First-principles data

We ran r²SCAN on cubic Sc<sub>8</sub>O<sub>7</sub> (Fm-3m) and found that its bulk modulus is 173 GPa.